DFT results

crystal, symmetry, method, shear modulus [GPa], Young's modulus [GPa]
orthorhombic Cd4Se3S, "Pmn21, orthorhombic", r2SCAN+rVV10, 14, 40